DFT results

Q: What does r2SCAN+rVV10 give for H2S adsorbed on GaAs(100)-(2×2), ending in As dimers with one H each (molecularly adsorbed at 0.78 per nm²)?
A: The min. nonbonded d(S···As), S in adsorbate, As in surface is 3.54 Å and the largest S-H bond length change upon adsorption is 0.006 Å.